Within transition-state theory on RPBE with r2SCAN+rVV10's prefactor, a single Mo adatom on Ta(110) with Pt in a quarter of its top layer (remark: not checked against measurements; the added element's arrangement is assumed) is found to have a hopping rate per path in the easiest direction at 25 °C of 3.4e-10 s⁻¹, a hopping rate per path in the easiest direction at 100 °C of 1e-05 s⁻¹, a hopping rate per path in the easiest direction at 250 °C of 1.4 s⁻¹ and a hopping rate per path in the easiest direction at 400 °C of 930 s⁻¹.
a free-standing (001) film of 10 cation layers cut from rutile (P42/mnm) TiO2 (at -2% biaxial strain, bare) was studied in r2SCAN+rVV10 (remark: not checked against measurements; the k-mesh can miss a band edge), where its E_vac − E_VBM at the surface with the higher E_vac equals 6.39 eV, its depth of the valence band maximum below the lower of the two surface vacuum levels equals 6.38 eV, its EA (higher-vacuum-level surface) equals 3.75 eV, its electron affinity (EA) on the lower-vacuum-level side equals 3.74 eV and its calculated energy gap (counting any surface states) equals 2.64 eV.
A Ru atom (bonded to 10 C) of intact adsorbed RuCp2 on pristine RuAl (110) facet (adsorbate coverage of 1.00 per nm²) was studied in r2SCAN on r2SCAN+rVV10 geometries (remark: at best metastable, as a reacted form is lower; a charge-transfer final state, so the main line may lie higher), where its Ru Bader charge (core-hole state, incl. hole charge) equals 0.34 e and its screening electrons gained by the adsorbate with the core hole (Bader count, which overstates charge transfer) equals 0.70.
Within ωB97M-V//ωB97X-D3(BJ), the gas-phase dissociation ZrCpMe3⁺ → ZrMe3⁺ + Cp (remark: not checked against measurements) is found to have an energy change on dissociation at 0 K of 2.57 eV.
*N2H4 + *Cl → *NH2NH + *HCl on the mixed Hf/N-terminated HfN(100) surface was studied in harmonic transition-state theory on RPBE//rev-vdW-DF2 (remark: the program warned about an electronic state; freeing the products takes more than this barrier; probably too high; only an estimate, as no saddle converged; a reactant or product has no intact minimum), where its log10 of the forward rate constant in s⁻¹ at 200 °C, per site at unit coverages equals -2.7, its log10 of the forward rate constant in s⁻¹ at 300 °C, per site at unit coverages equals 0.4 and its log10 of the forward rate constant in s⁻¹ at 400 °C, per site at unit coverages equals 2.5.
Within DFT (LDA), Pca2₁ HfO2 with 12.5% Gd on cation sites, compensated by vacancies on 3.12% of O sites ((001) layer strained biaxially by -2%, random alloy modelled by a single Hf28Gd4O62 SQS, no domain walls, long axis as 1 and polarization direction as 3, fluorite taken as the nonpolar reference) (remark: not checked against measurements) is found to have a stiffness matrix element C11 of 412 GPa, a stiffness matrix element C22 of 401 GPa, a stiffness matrix element C33 of 427 GPa, a stiffness matrix element C23 of 160 GPa, a stiffness matrix element C13 of 156 GPa and a stiffness matrix element C12 of 202 GPa.
The reaction aniline → C6H6N* + H* (by C-H scission, on the surface's metal atoms) on TiN(100) (clean surface) (cell footprint 1.16 nm²) was studied in rev-vdW-DF2//r2SCAN+rVV10 (remark: r2SCAN+rVV10 missed its lab check on barriers), where its activation barrier from the adsorbed state equals 1.59 eV and its energy of the transition state with respect to the separated reactants equals 0.42 eV.
Within r2SCAN+rVV10, a (110) slab in vacuum with 16 cation layers cleaved from bulk rock-salt GaN (space group Fm-3m) (zero adsorbate coverage) (remark: the same calculation in HSE06 missed its lab check; the k-mesh can miss a band edge) is found to have a mean bulk-based ionization potential (IP) of the top and bottom surfaces of 5.67 eV.
an unsupported monoclinic θ-Al2O3(001) film (C2/m, 8 cation layers) (Miller indices referred to a 11.8 × 2.9 × 5.6 Å cell, clean surface) was studied in r2SCAN+rVV10 (remark: not checked against measurements; the k-mesh can miss a band edge), where its E_vac − E_VBM averaged over both surfaces equals 8.63 eV, its electron affinity χ (two-surface average) equals 4.69 eV and its calculated energy gap (counting any surface states) equals 3.94 eV.
Within DFT-r2SCAN, a Zn atom (bonded to 5 O; 3.45 Å from the defect) at interstitial H (charge -1; as a hydroxyl; nearest metals Ga at 2.4 Å, Ga at 2.5 Å, Zn at 2.8 Å, Ga at 2.9 Å and Ga at 3.1 Å) in InGaZnO4 in the amorphous state (remark: not checked against measurements; a learned potential made the glass; metals trap two of the electrons, and in HSE06 such forms are almost never as stable as charge +1; without the cell's charged background, about 0.2 eV higher per unit of positive charge; with the core hole its sign may differ) is found to have a Zn 1s binding energy shift without final-state effects, relative to the Zn average in the defect-free film of -0.42 eV and a change in the atom's initial-state Zn 1s binding energy on introducing the defect of -0.46 eV.
An H atom (neighbours In at 1.79 Å (which has 5 O), Zn at 1.85 Å (4 O); nearest O at 2.42 and 2.48 Å) at interstitial H (charge -1; as H on metal; nearest metals In at 1.8 Å, Zn at 1.9 Å, Ga at 2.7 Å, In at 2.9 Å and In at 3.3 Å) in In-Ga-Zn oxide (amorphous, 3:1:1 metal atomic ratio) was studied in DFT-r2SCAN (remark: such values missed their lab check, which had only other elements; a learned potential made the glass; usually not the lowest form at this charge), where its C_Q (e²qQ/h) of ²H equals 0.042 MHz and its electric field gradient asymmetry parameter equals 0.69.
Si at the P position in zinc blende aluminium phosphide (space group F-43m) (charge state -1, free-carrier scattering neglected, defect concentration 1 × 10²⁰ cm⁻³) was studied in r2SCAN + T-matrix and Boltzmann transport (remark: this method missed its lab check on dopants that give free carriers; the defect's scattering is probably a little low; the change in the bonds probably reaches beyond the atoms calculated), where its defect contribution to the mean phonon scattering rate at 1 THz equals 0.014 ns⁻¹, its defect contribution to the mean phonon scattering rate at 1.5 THz equals 0.074 ns⁻¹, its defect contribution to the mean phonon scattering rate at 2 THz equals 0.26 ns⁻¹, its defect contribution to the mean phonon scattering rate at 3 THz equals 2.2 ns⁻¹, its defect contribution to the mean phonon scattering rate at 4 THz equals 20 ns⁻¹ and its defect contribution to the mean phonon scattering rate at 6 THz equals 27 ns⁻¹.
F-43m InAs containing 2.8×10²⁰ cm⁻³ of Ge_As defects (1.56% of As sites) (neutral dopants in a periodic supercell, lattice constants fixed at the undoped r2SCAN+rVV10 values, without SOC) was studied in TASK on r2SCAN geometries (remark: not checked against measurements), where its distance of EF below the VB edge equals 0.112 eV and its εc − εF equals 0.744 eV.
NH3 adsorbed on Ge(111), with one Cl on each top Ge atom (coverage 0.80 per nm², intact) was studied in r2SCAN+rVV10 (remark: not checked against measurements), where its E_ads (negative for stable adsorption) equals -0.14 eV.
Within B2GP-PLYP-D3(BJ)//ωB97X-D3(BJ), gaseous MnBr(CO)5 (name: bromopentacarbonylmanganese) (remark: not checked against measurements; the double hybrid and the other functionals disagree) is found to have a vertical ionization energy of 9.53 eV.
Within transition-state theory on r2SCAN+rVV10, the reaction Si-H + HBr → Si-Br + H2 of one molecule with one Si-H bond in amorphous SiN:H network in which H makes up 20% of the atoms (Si44N62H26 cell) (for a single 1.48 Å bond chosen for its low-energy transition state, bond lengths at the attacked atom Si–H 1.48 Å and Si–N 1.72, 1.73 and 1.75 Å, departing H bound to 1 Si) (remark: not checked against measurements; the glass is a bond-switching model; no tunnelling or back reaction) is found to have a lg A at 900 °C (prefactor A in s⁻¹, incl. ZPVE contribution) of 13.5.